DFT results

Tl2MnHf2Se6 (C2/m) was studied in r2SCAN+rVV10 shifted to the HSE06 gap, where its long-wavelength refractive index equals 2.99, its electronic contribution to the dielectric constant equals 8.93, its index of refraction n for 589 nm light equals 3.71, its birefringence in the long-wavelength limit equals 0.061, its refractive-index anisotropy at 589 nm equals 0.259 and its E_onset (direct absorption, α = 1/μm) equals 1.84 eV. Within r2SCAN+U shifted to the HSE06 gap, Ce2SCl4 (C2/c) is found to have a long-wavelength refractive index of 1.93, an electronic contribution to the dielectric constant of 3.74, an index of refraction n for 589 nm light of 1.97, a birefringence in the long-wavelength limit of 0.053, a refractive-index anisotropy at 589 nm of 0.059 and an Abbe number Vd of 36. C12H11ClN2O8 (C2/c) was studied in r2SCAN+rVV10 shifted to the HSE06 gap, where its long-wavelength refractive index equals 1.69, its electronic contribution to the dielectric constant equals 2.87, its index of refraction n for 589 nm light equals 1.72, its birefringence in the long-wavelength limit equals 0.299, its refractive-index anisotropy at 589 nm equals 0.326 and its Abbe number Vd equals 32. Within r2SCAN+U shifted to the HSE06 gap, Rb3CdFe2F9 (C2) is found to have a long-wavelength refractive index of 1.53, an electronic contribution to the dielectric constant of 2.35, an index of refraction n for 589 nm light of 1.55, a birefringence in the long-wavelength limit of 0.002, a refractive-index anisotropy at 589 nm of 0.002 and an Abbe number Vd of 65. Within r2SCAN+U shifted to the HSE06 gap, MnIn2SnO6 (R-3) is found to have a long-wavelength refractive index of 1.99, an electronic contribution to the dielectric constant of 3.94, an index of refraction n for 589 nm light of 2.06, a birefringence in the long-wavelength limit of 0.095, a refractive-index anisotropy at 589 nm of 0.100 and an E_onset (direct absorption, α = 1/μm) of 2.71 eV. Within r2SCAN shifted to the HSE06 gap + SOC, Pb2Cl3F (C2/m) is found to have a long-wavelength refractive index of 2.03, an electronic contribution to the dielectric constant of 4.13, an index of refraction n for 589 nm light of 2.11, a birefringence in the long-wavelength limit of 0.023, a refractive-index anisotropy at 589 nm of 0.024 and an Abbe number Vd of 19. Pb2CuPuO8 (C2/m) was studied in r2SCAN shifted to the HSE06 gap, where its long-wavelength refractive index equals 2.48, its electronic contribution to the dielectric constant equals 6.16, its index of refraction n for 589 nm light equals 2.97, its birefringence in the long-wavelength limit equals 0.502, its refractive-index anisotropy at 589 nm equals 1.173 and its E_onset (direct absorption, α = 1/μm) equals 2.19 eV. C18H14N4OS (P21) was studied in r2SCAN+rVV10 shifted to the HSE06 gap, where its long-wavelength refractive index equals 1.89, its electronic contribution to the dielectric constant equals 3.56, its index of refraction n for 589 nm light equals 1.97, its birefringence in the long-wavelength limit equals 0.235, its refractive-index anisotropy at 589 nm equals 0.302 and its Abbe number Vd equals 12. HgTlAt (P4/nmm) was studied in r2SCAN+rVV10 shifted to the HSE06 gap, where its long-wavelength refractive index equals 3.21, its electronic contribution to the dielectric constant equals 10.3, its index of refraction n for 589 nm light equals 4.37, its birefringence in the long-wavelength limit equals 0.018, its refractive-index anisotropy at 589 nm equals 0.062 and its E_onset (direct absorption, α = 1/μm) equals 1.85 eV. ordered Ta0.5Nb0.5S2 (Pm) was studied in r2SCAN+rVV10 shifted to the HSE06 gap, where its long-wavelength refractive index equals 4.43, its electronic contribution to the dielectric constant equals 19.6, its index of refraction n for 589 nm light equals 2.84, its birefringence in the long-wavelength limit equals 2.181, its refractive-index anisotropy at 589 nm equals 0.612 and its E_onset (direct absorption, α = 1/μm) equals 0.63 eV. OsBeSi (I4mm) was studied in r2SCAN shifted to the HSE06 gap, where its long-wavelength refractive index equals 3.66, its electronic contribution to the dielectric constant equals 13.4, its index of refraction n for 589 nm light equals 4.00, its birefringence in the long-wavelength limit equals 0.106, its refractive-index anisotropy at 589 nm equals 0.090 and its E_onset (direct absorption, α = 1/μm) equals 2.60 eV. Within r2SCAN shifted to the HSE06 gap, La3NiAlS7 (P63) is found to have a long-wavelength refractive index of 2.41, an electronic contribution to the dielectric constant of 5.82, an index of refraction n for 589 nm light of 2.53, a birefringence in the long-wavelength limit of 0.012, a refractive-index anisotropy at 589 nm of 0.034 and an Abbe number Vd of 14. FeCrO2Br2 (Pmm2) was studied in r2SCAN+U+rVV10 shifted to the HSE06 gap, where its long-wavelength refractive index equals 2.20, its electronic contribution to the dielectric constant equals 4.85, its index of refraction n for 589 nm light equals 2.34, its birefringence in the long-wavelength limit equals 0.227, its refractive-index anisotropy at 589 nm equals 0.275 and its E_onset (direct absorption, α = 1/μm) equals 2.80 eV. Co2GeO4 (Fd-3m) was studied in r2SCAN+U shifted to the HSE06 gap, where its long-wavelength refractive index equals 1.99, its electronic contribution to the dielectric constant equals 3.96, its index of refraction n for 589 nm light equals 2.03, its Abbe number Vd equals 30, its E_onset (direct absorption, α = 1/μm) equals 4.09 eV and its calculated optical absorption onset relative to Eg equals 0.79 eV. Within r2SCAN shifted to the HSE06 gap, SrPtO3 (P63mc) is found to have a long-wavelength refractive index of 2.16, an electronic contribution to the dielectric constant of 4.66, an index of refraction n for 589 nm light of 2.23, a birefringence in the long-wavelength limit of 0.289, a refractive-index anisotropy at 589 nm of 0.315 and an Abbe number Vd of 24. Cs3RbV2O7 (C2/m) was studied in r2SCAN shifted to the HSE06 gap, where its long-wavelength refractive index equals 1.78, its electronic contribution to the dielectric constant equals 3.17, its index of refraction n for 589 nm light equals 1.82, its birefringence in the long-wavelength limit equals 0.090, its refractive-index anisotropy at 589 nm equals 0.096 and its Abbe number Vd equals 32. Within r2SCAN shifted to the HSE06 gap, AcGaNpO6 (P312) is found to have a long-wavelength refractive index of 2.01, an electronic contribution to the dielectric constant of 4.04, an index of refraction n for 589 nm light of 2.06, a birefringence in the long-wavelength limit of 0.069, a refractive-index anisotropy at 589 nm of 0.077 and an Abbe number Vd of 28. Within r2SCAN+rVV10 shifted to the HSE06 gap, LaY2In3Te6 (C2/m) is found to have a long-wavelength refractive index of 3.16, an electronic contribution to the dielectric constant of 9.98, an index of refraction n for 589 nm light of 3.85, a birefringence in the long-wavelength limit of 0.171, a refractive-index anisotropy at 589 nm of 0.436 and an E_onset (direct absorption, α = 1/μm) of 1.84 eV. Within r2SCAN shifted to the HSE06 gap, SrPuO5 (C2/c) is found to have a long-wavelength refractive index of 2.12, an electronic contribution to the dielectric constant of 4.51, an index of refraction n for 589 nm light of 2.31, a birefringence in the long-wavelength limit of 0.068, a refractive-index anisotropy at 589 nm of 0.274 and an E_onset (direct absorption, α = 1/μm) of 2.48 eV. Within r2SCAN shifted to the HSE06 gap, KZnRhF6 (Imma) is found to have a long-wavelength refractive index of 1.56, an electronic contribution to the dielectric constant of 2.44, an index of refraction n for 589 nm light of 1.59, a birefringence in the long-wavelength limit of 0.052, a refractive-index anisotropy at 589 nm of 0.072 and an Abbe number Vd of 30. Ba3(BO3)Br3 (P-1) was studied in r2SCAN+rVV10 shifted to the HSE06 gap, where its long-wavelength refractive index equals 1.81, its electronic contribution to the dielectric constant equals 3.26, its index of refraction n for 589 nm light equals 1.83, its birefringence in the long-wavelength limit equals 0.015, its refractive-index anisotropy at 589 nm equals 0.016 and its Abbe number Vd equals 41. Within r2SCAN shifted to the HSE06 gap, ordered Ba1.5Ca0.5Si (Ibam) is found to have a long-wavelength refractive index of 3.87, an electronic contribution to the dielectric constant of 15.0, an index of refraction n for 589 nm light of 4.34, a birefringence in the long-wavelength limit of 0.176, a refractive-index anisotropy at 589 nm of 0.623 and an E_onset (direct absorption, α = 1/μm) of 0.39 eV. Y2(SO4)3 (R-3c) was studied in r2SCAN shifted to the HSE06 gap, where its long-wavelength refractive index equals 1.52, its electronic contribution to the dielectric constant equals 2.32, its index of refraction n for 589 nm light equals 1.53, its birefringence in the long-wavelength limit equals 0.003, its refractive-index anisotropy at 589 nm equals 0.004 and its Abbe number Vd equals 66. C14H13N5O5 (P-1) was studied in r2SCAN+rVV10 shifted to the HSE06 gap, where its long-wavelength refractive index equals 1.91, its electronic contribution to the dielectric constant equals 3.65, its index of refraction n for 589 nm light equals 2.18, its birefringence in the long-wavelength limit equals 0.805, its refractive-index anisotropy at 589 nm equals 1.369 and its E_onset (direct absorption, α = 1/μm) equals 2.62 eV.